Computed values

crystal  space group  system  theory  remark  result
a-SiO₂ with 4.1 F/nm²  -  etch step (*O)SiF3 + Cl(g) → *O• + SiClF3(g) (Cl• breaking the last Si-O back bond, from the Si side; once the site has reacted with 1 HF), bonded neighbors of one Si in the initial state: F (1.56 Å), F (1.56 Å), F (1.57 Å), O (1.60 Å), lateral cell area 1.45 nm²  ωB97M-V//r2SCAN+rVV10  not checked against measurements; one patch of a glass that a learned potential made; one site of one small amorphous model; the surface is metastable, as it has a lower form; without the halogen atom's spin-orbit coupling  initial-state adsorption energy E_ads (negative values indicate binding) -0.19 eV; net reaction energy including product desorption, relative to the separated reactants 1.41 eV; reaction energy before product desorption, relative to the separated reactants 1.07 eV
reaction Ru(CH3)Cp(CO)2* + H* → RuCp(CO)2* + CH4* on Ru(0001) precovered with 10.1 H per nm²  -  supercell area of 1.59 nm²  rev-vdW-DF2  the search may have missed a lower arrangement of the layer  breaking Ru-C bond distance at the TS 2.27 Å; transition-state C–H distance for the bond being formed 1.62 Å; ν_imag of the transition state (magnitude, slab frozen) 502 1/cm; net Bader charge of the adsorbate at the transition state -0.62 e; ZPE correction to the forward barrier -0.07 eV
the reaction NH3* + F* → NH2* + HF* on Co/Si-terminated CoSi2(110)  -  -  harmonic transition-state theory on RPBE//rev-vdW-DF2  -  log10 of the forward rate constant in site⁻¹ s⁻¹ at 200 °C and unit coverages -1.8; log10 of the forward rate constant in site⁻¹ s⁻¹ at 300 °C and unit coverages 0.7; log10 of the forward rate constant in site⁻¹ s⁻¹ at 400 °C and unit coverages 2.5; log₁₀(k_−1/s⁻¹), reverse step, per site with θ = 1 for each reacting adsorbate, T = 300 °C 7.7
exchange reaction ZrH₂Cl₂(g) + AlH₃(g) → ZrH₃Cl(g) + AlH₂Cl(g)  -  -  collision-limit rate theory on PBE0-D3(BJ)//ωB97X-D3(BJ)  not checked against measurements; no saddle was found, and the real rate may be far lower; the pair may be trapped as a complex  upper bound on log10 k_HPL at 100 °C (k in cm³/molecule/s) -17.0; upper bound on log10 k_HPL at 200 °C (k in cm³/molecule/s) -15.2; upper bound on log10 k_HPL at 300 °C (k in cm³/molecule/s) -14.0; upper bound on log10 k_HPL at 400 °C (k in cm³/molecule/s) -13.2
adsorbed CO on the Si-terminated (111) surface of NiSi₂ at a preadsorbed Si coverage of 10.4 atoms nm⁻²  -  supercell area of 1.15 nm²  r2SCAN+rVV10//rev-vdW-DF2  the same calculation in rev-vdW-DF2 missed its lab check on clean surfaces; it binds differently on the clean surface  weakening of adsorption relative to the clean surface (positive if weaker) 0.11 eV
romarchite (tin monoxide)  -  B in an interstitial position (Bᵢ)  DD-RSH-CAM  a lower state may be missing; a further charge may be stable; this method missed its lab check  lowest stable charge state q 0.00 e
transition state of the gas-phase reaction Hf(CH3)2Cp2 + cyclo[OSiH2OSiH2OSiH2OSiH2] → Hf(OSiH2OSiH2OSiH2OSiH2(cyclo[CHCHCHCHCH]))(CH3)2Cp  -  singlet path; second reactant: a molecular model of a siloxane ring of four Si; surface modeled: silica  ωB97X-D3(BJ)  another of the model's groups binds in the highest saddle, which may lie too low  breaking Hf–C bond length 2.61 Å; Mayer bond order (MBO) of the Hf–C bond being broken 0.60; breaking Si–O bond length 1.75 Å; Mayer bond order (MBO) of the Si–O bond being broken 0.77; Hf···O separation in the nascent bond 2.19 Å; Mayer bond order of the forming Hf-O bond 0.36
cubic Mo (molybdenum)  Im3̄m  complex of an interstitial C atom and a substitutional S_Mo defect, supercell, N_sites = 108  RPBE on rescaled r2SCAN geometries  not checked against measurements; the interaction reaches far, so further shells and periodic images may matter  binding energy E_b in the most energetically favorable arrangement identified (positive values indicate attraction) 0.787 eV
amorphous Al₃O₃N network  -  reaction Al-O + H2 → Al-H + H-O of one molecule with one Al-O bond, single representative site, d(Al–O) = 1.79 Å, attacked Al coordination: 2 O + 2 N, leaving O coordination: 3 Al, ∠Al–O–Al = 119° and 139° to the breaking bond  r2SCAN on r2SCAN+rVV10 geometries  not checked against measurements; a learned potential made the glass; the search is unsure in glasses with a metal  energy of the molecular precursor state relative to the gas-phase molecule plus the empty glass 1.19 eV
H₂O₂* → 2 OH* step on Ir(111) bearing an adlayer of 2.9 CH₂CHCH₂/nm²  -  supercell area of 1.03 nm²  harmonic transition-state theory on RPBE//rev-vdW-DF2  any barrier to entering the layer is left out  decadic logarithm of the reactive sticking coefficient at 300 °C in the absence of blocking by the layer -7.0
bare β-Ga2O3(010)  -  ordered monolayer of the amine C6H7N (R-NH2 → RNH2*, R = phenyl), 4.37 molecules per nm², 3 per cell  rev-vdW-DF2  -  mean number of adsorbate–substrate bonds 1 per molecule; average distance from the adsorbate's N to the surface Ga atoms it is bonded to 2.06 Å
clean (111) facet of bixbyite-structured In₂O₃  -  surface O atom (bonded to 3 In, and to C of the adsorbate; 0.1 Å above the adsorbate-free surface's top heavy atom) beside intact adsorbed acetylacetone (enol), adsorption density 0.56 nm⁻²  HSE06 ΔSCF on r2SCAN+rVV10 geometries  at best metastable, as a reacted form is lower  O 1s binding energy (referenced to the vacuum level of the adsorbate-free surface, calibrated to one measured line) 536.03 eV; O 1s relative binding energy (substrate line set to zero) 1.13 eV
rhombohedral LaAlO3  R-3c  Pd on Al's site  DFT (r2SCAN)  the spin is unsure  unpaired electron count at charge +1 0.0; unpaired electron count at charge 0 1; unpaired electron count at charge -1 2; unpaired electron count at charge -3 0.0; local magnetic moment on the Pd atom in charge state 0, within its PAW sphere 0.61 Bohr magnetons; local magnetic moment on the Pd atom in charge state -1, within its PAW sphere 1.34 Bohr magnetons
methyl-terminated OSG (SiCOH) with Me/Si ≈ 0.33 (Si₃₀C₁₀O₅₅H₃₀ cell)  -  reaction Si-O + HBr → Si-Br + H-O of one molecule with one Si-O bond, scission of a representative 1.61 Å bond, with 4 O around the attacked silicon and 2 Si subtending 138° at the leaving oxygen  transition-state theory on r2SCAN+rVV10  not checked against measurements; the glass is a bond-switching model; may be several orders of magnitude too high; rough, as the saddle's unstable mode wasn't resolved; no tunnelling or back reaction  log₁₀ of the elementary-step rate constant in s⁻¹ once the molecule has reached the bond, at 25 °C -25.1; log10 of the rate in s⁻¹, normalized per bond, at the equilibrium gas loading for 1 bar and 25 °C -25.5
RhSi  Pnma  neutral Si vacancy  DFT (r2SCAN)  not checked against measurements  formation energy referenced to bulk Si 3.07 eV
Rh(111) + 8.0 O/nm² (adsorbed on the bare surface)  -  0.75 nm² supercell  r2SCAN+rVV10  from a provisional projection; r2SCAN+rVV10's magnetism here may be an artefact  bond-averaged O–Rh ICOHP for added O with 3-fold Rh coordination in an fcc hollow -3.34 eV; O–Rh bond order ⟨ICOBI⟩ for added O with 3-fold Rh coordination in an fcc hollow 0.46
α-alumina  R3̄c  Zn–Zn defect pair (Zn_Al–Zn_Al), charge -1, spin 1/2, about C1 symmetry, nucleus: O with 3 Al at 1.82 to 1.92 Å and 1 Zn at 1.95 Å, 2.65 Å from the atom with the most spin  r2SCAN on HSE06 geometries  HSE06, which gave the structure, may spread the hole too far; in a test radical the isotropic part was over 25% off the all-electron value  isotropic part of the ¹⁷O hyperfine tensor -4.14 MHz; uniaxial hyperfine constant b of the oxygen-17 nucleus (A∥ = a + 2b) -4.41 MHz
pristine AlN (101̄0) facet  -  Si atom (in C6H16NSi; bonded to 2 H and N, and to N of the surface) of reacted SiH3(NiPr2) (split into C6H16NSi (on Al and N) and H (on Al)), adsorption density 1.08 nm⁻²  HSE06 ΔSCF on r2SCAN+rVV10 geometries  its lab check passed, but had no case like this; other products may be lower  Si 2p3/2 binding energy (referenced to the vacuum level of the adsorbate-free surface, calibrated to one measured line) 106.49 eV
zinc-blende ZnS  -  Li-for-Zn substitution (Li_Zn)  DFT (r2SCAN)  -  Bader charge on Li for defect charge state q = -1 0.87 e
layered hexagonal AlN alloyed with Be and Ge (12.5% and 12.5% of the cation sublattice, respectively), flat layers imposed  -  fully relaxed, single Al₃₆Be₆Ge₆N₄₈ SQS  r2SCAN+rVV10  -  effective CN of Al 4.4; mean Al bond length 1.926 Å; effective CN of Ge 4.3; mean Ge bond length 1.896 Å; effective CN of Be 3.4; mean Be bond length 1.814 Å
cubic CoAl (cobalt aluminide)  Pm3̄m  isotropic in-plane tensile strain, (111) orientation, out-of-plane lattice spacing optimized  DFT (r2SCAN)  run without spin, though a magnetic state lies lower at the highest stress  lowest Christoffel eigenvalue ρv² over all propagation directions (16% biaxial strain) 15.2 GPa
InAlP₂:Si (P-4m2, [Si] = 6.8×10²⁰ cm⁻³, 6.25% of Al sites)  -  ordered alloy, periodically repeated neutral dopants, lattice constants fixed at the undoped r2SCAN values, no SOC  LAK on r2SCAN geometries  the same calculation in HSE06 missed its lab check; the sampled k-points may miss some valleys  ε_F − ε_v 2.480 eV; m*_opt (electrons) 0.545 m0; bare plasma energy 1.31 eV
gaseous Se(NEtMe)2  -  name: bis(ethylmethylamido)selenium  binary-encounter-Bethe (BEB) theory on G0W0 levels//ωB97X-D3(BJ)  not checked against measurements  electron collisional ionisation rate coefficient in a Maxwellian plasma with kT_e = 2 eV 1.1e-15 m³/s; electron collisional ionisation rate coefficient in a Maxwellian plasma with kT_e = 3 eV 7.3e-15 m³/s; electron collisional ionisation rate coefficient in a Maxwellian plasma with kT_e = 5 eV 4.2e-14 m³/s; electron collisional ionisation rate coefficient in a Maxwellian plasma with kT_e = 10 eV 2e-13 m³/s
hexagonal ZnO (zinc oxide)  P6₃mc  (0001) facet, wurtzite, slab of 20.9 Å, 1×1 relaxed cell, 1.98 Å spacing between the cut planes, O termination (Zn on the reverse face), Zn atom at a depth of 0.32 Å below the outermost atom  DFT (r2SCAN)  may depend on the slab's thickness  atomic displacement along the outward surface normal from the bulk-truncated position 0.02 Å; in-plane shift Δr_∥ from the bulk lattice site 0.00 Å; partial charge from Bader analysis 1.35 e; nearest Zn–O separation 1.898 Å
monoclinic HfO2(010) between W(110) electrodes with 5.6 more O per nm²  -  W atom (bonded to 10 W at 2.57 to 3.20 Å and 2 Hf at 3.22 to 3.56 Å; 2.0 Å from the defect's centre; in the electrode's outer plane) at an O vacancy (1.9 Å into the monoclinic HfO2(010) from the electrode's outer plane) in a stack  LAK ΔSCF on r2SCAN geometries  atoms' shifts narrowly missed their lab check; one small model of the interface  W 4f7/2 XPS peak position in binding energy (E_F = 0, calibrated to one measured peak) 30.65 eV; W 4f core-level shift relative to the mean binding energy inside the defect-free electrode -0.51 eV
bixbyite lanthanum oxide  -  Si-for-O substitution (Si_O)  DFT (r2SCAN)  this charge state isn't settled  Bader charge on Si for defect charge state q = +6 3.28 e; Bader charge on Si for defect charge state q = +5 3.28 e; Bader charge on Si for defect charge state q = +4 1.88 e; Bader charge on Si for defect charge state q = +3 1.86 e; Bader charge on Si for defect charge state q = 0 -0.66 e; Bader charge on Si for defect charge state q = -2 -1.69 e
amorphous oxide of In and Zn in the atomic ratio 5:1  -  O atom (bonded to 2 In and 1 Zn; 2.81 Å from the defect) at an O vacancy holding one H (charge +1; as H on metal; the missing O was bonded to 2 In and 1 Zn; nearest metals Zn at 1.9 Å, In at 2.2 Å, In at 2.5 Å, Zn at 3.2 Å and In at 3.2 Å)  LAK on r2SCAN geometries  such values missed their lab check; a learned potential made the glass  NQCC C_Q for ¹⁷O -3.72 MHz
HfZrO4  Pc  Mg on Hf's site next to W on Hf's site, polar orthorhombic phase, Hf and Zr in alternate (001) planes, charge -1, spin 1/2, about C1 symmetry, nucleus: O with 2 Zr at 2.13 to 2.22 Å, 1 W at 2.15 Å and 1 Mg at 2.16 Å, 2.15 Å from the atom with the most spin  PBEsol on HSE06 geometries  the sign means little, as η is near 1  electric quadrupole interaction constant eQV_zz/h of O-17 -1.58 MHz
amorphous oxide of Ga and Zn in the atomic ratio 1:2  -  O atom (bonded to 1 Ga and 2 Zn; 3.57 Å from the defect) at interstitial H (charge +1; as a hydroxyl; nearest metals Zn at 2.4 Å, Zn at 2.5 Å, Zn at 2.6 Å, Zn at 3.2 Å and Zn at 3.2 Å)  DFT (r2SCAN)  not checked against measurements; a learned potential made the glass; without the cell's charged background, about 0.2 eV higher per unit of positive charge; with the core hole its sign may differ  O 1s binding energy shift in the initial-state approximation, relative to the O mean in the pristine film -0.22 eV; initial-state ΔBE(O 1s) vs. the same atom without the defect 0.28 eV
water-induced Ta–O bond scission in aqueous TaO(OH)₂-OTaO(OH)₂ (a molecular model of Ta₂O₅)  -  no added explicit water, 1 mol L⁻¹ etchant, hydrolytic cleavage path  B3LYP-D4/C-PCM  this method missed its lab check; the metal has fewer neighbors than in many solids, so may react far more easily than its film; the metal may hold too few waters; ωB97M-V's barriers on metals are below measured ones; forms with a further bridge, which can be much lower, were left out  Gibbs free energy increase at 25 °C between the two points that define the ωB97M-V barrier 38.0 kJ/mol
amorphous oxide of In and Zn in the atomic ratio 1:5  -  O atom (bonded to 1 In and 3 Zn; 3.27 Å from the defect) at an O vacancy holding one H (charge -1; as H on metal; the missing O was bonded to 2 In and 1 Zn; nearest metals In at 1.7 Å, Zn at 1.8 Å, In at 2.6 Å, Zn at 2.8 Å and In at 3.0 Å)  DFT (r2SCAN)  not checked against measurements; a learned potential made the glass; it may ionize in a larger cell; metals trap two of the electrons, and in HSE06 such forms are almost never as stable as charge +1; without the cell's charged background, about 0.2 eV higher per unit of positive charge; with the core hole its sign may differ  O 1s binding energy shift in the initial-state approximation, relative to the O mean in the pristine film -0.22 eV; initial-state ΔBE(O 1s) vs. the same atom without the defect -0.10 eV
gaseous Ni(NH2)  -  name: amidonickel  binary-encounter-Bethe (BEB) theory on Hartree-Fock orbitals with an ωB97M-V threshold  not checked against measurements; Hartree-Fock's electronic state differs from DFT's, so it's rougher  σ_ion (total, electron impact, 8 eV) 0.0945 Å²; σ_ion (total, electron impact, 10 eV) 0.533 Å²; σ_ion (total, electron impact, 12 eV) 1.13 Å²; σ_ion (total, electron impact, 15 eV) 1.94 Å²